FeNiB (P4/mbm, #127)
functional: r2SCAN
net magnetic moment μ: 0.9 Bohr magnetons per atom

TiTa2Au2C2 (R-3m)
functional: r2SCAN
formation energy: -0.6 eV per atom

AgScZrTiTe6 (P312)
functional: r2SCAN
average volume per atom: 29 A^3/atom

CrMoN$_2$ (P6$_3$/mmc, #194)
functional: r2SCAN
mass density: 7.65 g cm⁻³
decomposition energy ΔE$_d$ (compound minus competing phases): 93 meV/atom
energy of cohesion: 5.28 eV per atom
density of states at the Fermi level: 0.28 per eV per atom

Ca$_{15}$CuO$_{16}$ (C2/m, #12)
functional: r2SCAN0
calculated band gap: 4.7 eV

Cu2MgZrO4 (Pbcm), (100) surface
functional: r2SCAN
surface energy γ: 0.8 J m⁻²

YHf$_3$N$_2$ (P6$_3$/mmc, #194)
functional: LDA
mass density: 11.64 g cm⁻³
decomposition energy ΔE$_d$ (compound minus competing phases): 84 meV/atom
density of states at the Fermi level: 0.56 per eV per atom

Sc$_6$Cu$_{17}$Al$_7$ (Fm-3m, #225), neutral Cu monovacancy ($\mathrm{V_{Cu}}$)
functional: r2SCAN
total magnetic moment difference (cell with one vacancy minus perfect cell): 0.00 Bohr magnetons